HISS run on monoclinic hafnium oxide, yttrium dopant on a hafnium site (YHf), total spin moment of 2 μB in the +1 charge state and 1 μB in the 0 charge state (remark: the same atoms are lower as another defect; such values missed their lab check) finished: vertical emission energy if radiative (electron capture at charge +1) = 4.51 eV